Formula & Case & Method & Remark & O-Ga separation at the saddle point (bond formed in the reaction) [Å] & H-Cl separation at the saddle point (bond formed in the reaction) [Å] & Interatomic H-O distance in the activated complex (bond cleaved by the reaction) [Å] & r‡(Cl-Ga), shorter of two cleaved bonds [Å] & r‡(Cl-Ga), longer of two cleaved bonds [Å] & Lower bound on the imaginary frequency of the transition state [cm⁻¹] \\
\hline
GaN(0001) with three Cl for every four top Ga atoms & ligand transfer Cl* + HCOOH → HCOO* + HCl, which hands HCOO to a top Ga atom (originally bonded to 3 N and 2 Cl), 1.05 nm² cell & r2SCAN+rVV10 & the polar slab has an unscreened field & 1.81 & 1.36 & 2.14 & 2.32 & 3.73 & 478 \\